First-principles data

Task: estimate the phonons alone in r2SCAN, at 300 K result for RhSi2 in Fm-3m (spin-orbit: if heavy).
Answer: phonon-limited resistivity at 300 K 20.74 μΩ cm and mean free path of electrons at 300 K in r2SCAN, with any correction for spin-orbit coupling 5.1 nm

Q: What does the Boltzmann equation for a metal (on r2SCAN's electron-phonon coupling, with PBEsol's spin-orbit correction) give for Sc4RhPt3 in Im-3m (spin-orbit: if heavy)?
A: The phonon-limited resistivity at 300 K is 15.57 μΩ cm, the phonon-limited resistivity at 300 K along the best direction in r2SCAN, with any correction for spin-orbit coupling is 15.57 μΩ cm, the ratio of the highest to the lowest resistivity by direction in r2SCAN, with any correction for spin-orbit coupling is 1.00, the mean free path of electrons at 300 K in r2SCAN, with any correction for spin-orbit coupling is 6.3 nm, the Drude lifetime of the electrons at 300 K in r2SCAN, with any correction for spin-orbit coupling is 8.0 fs and the resistivity at 300 K of a square wire 8 nm wide in r2SCAN, with any correction for spin-orbit coupling is 21.2 μΩ cm.

Task: estimate the phonons alone in PBEsol, with the spins held in order, at 300 K result for Co3Ni4Zn in I4/mmm.
Answer: phonon-limited resistivity at 300 K 4.04 μΩ cm and phonon-limited mean free path of electrons at 300 K 36.1 nm

Q: What does the Boltzmann equation for a metal (on r2SCAN's electron-phonon coupling, with PBEsol's spin-orbit correction) give for TaMoCN in Pmm2 (spin-orbit: if heavy)?
A: The phonon-limited resistivity at 300 K is 25.10 μΩ cm, the phonon-limited resistivity at 300 K along the best direction in r2SCAN, with any correction for spin-orbit coupling is 19.81 μΩ cm, the ratio of the highest to the lowest resistivity by direction in r2SCAN, with any correction for spin-orbit coupling is 1.78, the mean free path of electrons at 300 K in r2SCAN, with any correction for spin-orbit coupling is 19.3 nm, the Drude lifetime of the electrons at 300 K in r2SCAN, with any correction for spin-orbit coupling is 39.7 fs and the resistivity at 300 K of a square wire 8 nm wide in r2SCAN, with any correction for spin-orbit coupling is 41.9 μΩ cm.

Task: estimate the phonons alone in r2SCAN, at 300 K result for LiCu2Al in Fm-3m (spin-orbit: if heavy).
Answer: phonon-limited resistivity at 300 K 4.25 μΩ cm and mean free path of electrons at 300 K in r2SCAN, with any correction for spin-orbit coupling 18.9 nm